| compound | space group | case | functional | result |
|---|---|---|---|---|
| KCuO | I4/mmm | - | HSE06 | calculated least direct gap 2.95 eV |
| triclinic BrFHg4O2 | P-1 | - | r²SCAN | electronic permittivity by r2SCAN 6.22 |
| rhombohedral Ba2CrNbO6 | R-3m | - | r²SCAN | mass that the first step takes up as CO2 6.4 % |
| Y2InAs | R-3m | no spin | r²SCAN | volume 27.3 Å³/atom |
| CoPt2O6 | P42/mnm | - | r2SCAN+U | formation energy -0.82 eV/atom |
| NiSBr | Pmmn | - | r2SCAN+rVV10 | largest atomic moment 0.53 μB; magnetisation 0.00 T; size of the spin polarisation at Fermi level 0.0 %; lead of parallel spins over the best other order -25 meV per magnetic atom |
| cubic Mg3MnO4 | Pm-3m | - | r2SCAN+U | density 4.05 g/cm³; energy above competing phases 31 meV/atom |
| orthorhombic IIrTe2 | Pca2_1 | - | HSE06 | calculated least direct gap 1.49 eV |
| monoclinic Co5O8 | C2 | - | r2SCAN+U | magnetic moment 0.00 μB/atom |
| monoclinic Fe6Ga6Hf | C2/m | - | r²SCAN | volume 13.8 Å³/atom |
| ScCo3BeB | P6/mmm | - | PBE | magnetic moment 0.08 μB/atom |
| BaZn2Ge4 | I4/mmm | - | PBE | volume 24.9 Å³/atom |
| rhombohedral Ta6Zn7 | R-3m | - | r²SCAN | density 12.92 g/cm³; energy above competing phases -25 meV/atom; cohesive energy 4.62 eV/atom; states at Fermi level 0.33 per eV per atom |
| rhombohedral chromium tribromide | - | - | r2SCAN+rVV10 fit to orders, mean field | mean-field Curie temperature by the fit to orders 76 K |
| trigonal GeO6PbTe | P312 | - | HSE06 | calculated least direct gap 4.02 eV; density 6.76 g/cm³; energy above competing phases -61 meV/atom |
| rhombohedral Br12Cs4Sn3 | R-3m | - | r2SCAN+rVV10 | volume 36.7 Å³/atom |